First-principles data

## CrNi5P (P4/mmm), Se substituting for P, 1 in 4
r2SCAN results
unit-cell edge length a: 3.590 angstrom
lattice parameter c: 6.263 angstrom
mean dopant–neighbour distance over the 8 closest atoms: 2.298 angstrom
change in average atomic volume: 1.888 %

## Ta5TiC5Si (Cm), O substituting for C (site 4 of 5), 6.67% O
r2SCAN results
unit-cell edge length a: 10.39 angstrom
lattice parameter b: 3.102 angstrom
lattice parameter c: 10.09 angstrom
mean dopant–neighbour distance over the 5 closest atoms: 2.219 angstrom
change in average atomic volume: -1.066 %

## tetragonal AgHf3Mn2 (P4/mmm)
PET-OMat-S (machine-learned potential) results
remark: without LO-TO splitting
top zone-centre optical mode: 236 1/cm

## orthorhombic Au3BiInSb (Amm2)
PBEsol results
E_f: -0.12 eV per atom

## orthorhombic Cd2Mg2S5Zn (Imm2), (100)-oriented surface, 6.0 Å film
r2SCAN results
IP: 6.12 eV

## tetragonal LaPd4Sn2 (P42/mnm)
r2SCAN results
E_f: -0.69 eV per atom

## tetragonal AlBa4Zn (P4/mmm), neutral barium self-interstitial (Ba_i), 24-atom cell, from the pure elements
optB86b-vdW results
remark: doubtful: it includes the strain energy of another functional's geometry
formation energy E_f: 0.97 eV

## tetragonal Hf3Te2 (I4/mmm), rhodium atom occupying a hafnium lattice site (RhHf) (10-fold site), 1 in 15
rVV10 results
D(E) averaged from about 0.4 eV below to about 0.4 eV above EF: 0.621 states/eV per atom

## cubic CuTi3 (Pm-3n)
HISS results
D(E) averaged from about 0.4 eV below to about 0.4 eV above EF: 0.689 states/eV per atom

## rhombohedral Ba2LiO6Ru (R-3m), magnesium atom occupying a lithium lattice site (MgLi), 1 in 4
r2SCAN results
D(E) averaged from about 0.4 eV below to about 0.4 eV above EF: 0.371 states/eV per atom
spin polarization ratio near the Fermi energy: 82.21 %
total magnetization of the cell: 5 μB
largest local spin magnetic moment μ_spin: 0.943 μB

## Sc2ZrN2 (R-3m), (11-20) surface, 9.6 Å film
r2SCAN+SOC results
D(E) averaged from about 0.2 eV below to about 0.2 eV above EF: 0.575 states/eV per atom

## tetragonal Ga4IrLa2Pt3 (P-4m2), neutral gallium self-interstitial (Ga_i), 30-atom cell
r2SCAN results
D(E) averaged from about 0.4 eV below to about 0.4 eV above EF: 0.480 states/eV per atom

## monoclinic Br5ClTi3 (Cm)
LDA results
calculated E_gap: 0.65 eV

## orthorhombic AsIn2P (Pmm2), neutral vacant indium site (VIn) (site 3 of 5), 32-atom cell
optB88-vdW results
remark: doubtful
total magnetization of the cell: 0.909 μB

## trigonal KNaRbSb (P-3m1), (10-10)-oriented surface, 4.9 Å film
HISS results
calculated E_gap: 0.65 eV

## tetragonal MgSiTe4Tl2 (I-42m)
r2SCAN results
calculated min. direct gap: 1.015 eV